Co2NiAg (space group P4mm), (110) surface, 3.7 Å film by EAM (force field) → surface energy σ 1.58 J/m²